With DFT (LDA), we obtain for TaSi4C3Ge2 (Cm, no. 8) (remark: doubtful: it includes the strain energy of another functional's geometry) an E_f of 0.25 eV per atom.
Calculations on Nb3RuCN3 (Pm, no. 6) with hybrid DFT (HSE06) yield an E_f of -0.67 eV per atom.
Calculations on SrPt2SiAl (I-4m2, no. 119) with MACE-MPA-0 (machine-learned potential) yield an E_f of -0.93 eV per atom.
Calculations on lead tetragermanate (C2, no. 5) with MACE-MPA-0 (machine-learned potential) yield an E_f of -1.75 eV per atom.
With DFT (r2SCAN), we obtain for HfTiSi (P4/nmm) an E_f of -0.78 eV per atom.
With DFT (PBEsol), we obtain for ordered WGe0.5Si1.5 (P4/mmm, no. 123) an E_f of -0.32 eV per atom.
Calculations on Al4P3As (P3m1) with SevenNet-l3i5+D3(BJ) (machine-learned potential) yield an E_f of -0.55 eV per atom.
With PET-MAD-S 1.6 (machine-learned potential), we obtain for Rb2PoI6 (I4/m, no. 87) an E_f of -1.12 eV per atom.
With hybrid DFT (HSE06), we obtain for ordered Cs1.5Li1.5Bi (R-3m, no. 166) an E_f of -0.50 eV per atom.
Calculations on TaMo3Au2 (Amm2, no. 38) with DFT (r2SCAN) yield an E_f of 0.08 eV per atom.
With PET-MAD-S 1.6 (machine-learned potential), we obtain for ScPdCu (I4mm) an E_f of -0.59 eV per atom.
With DFT (PBEsol), we obtain for Ge7S5Se2 (R-3m, no. 166) an E_f of -0.27 eV per atom.